CsCl-type ruthenium monosilicide, Pd dopant on a Ru site (Pd_Ru), 6.25% Pd-doped by GGA-PBEsol -> lattice parameter along the a axis 2.919 angstrom, mean distance between the dopant and its 8 nearest neighbours 2.570 angstrom, relative change in volume per atom 0.910 %
HfS3 (P21/m), sheet, 1 layer by r²SCAN -> ionization potential (IP) 6.20 eV
B20 RuGe(001) surface, 4.8 Å thick layer by SevenNet-0 (machine-learned potential) -> surface energy γ 1.01 J/m²
Ge₂SiN₄ (I4̄2d), neutral Si vacancy (V_Si), 28-atom host supercell by GGA-PBE -> mean radial shift ⟨Δr⟩ of the defect's first neighbours (negative if inward) 0.079 angstrom, displacement d_max of the most displaced host atom 0.135 angstrom
Cu₂TlTe₂ (I4/mmm), Cd dopant on a Cu site (Cd_Cu), on 1 of 10 sublattice sites by GGA-PBEsol -> DOS near EF (about ±0.4 eV) 0.344 states/eV per atom
BiInS₃, Ge dopant on an In site (Ge_In) in a sheet, on 1 of 7 sublattice sites by LDA (remark: doubtful: it includes the strain energy of another functional's geometry) -> ΔE_sub 1.26 eV
TiMoSe₄ (Pmma), two-dimensional (2D) nanosheet, 4-layer-thick film by LDA -> DOS near EF (about ±0.2 eV) 0.593 states/eV per atom
In₂GaP₃ (Imm2) by optB86b-vdW -> calculated largest Eg near the Fermi energy 0.743 eV, calculated occupied-unoccupied gap 0.743 eV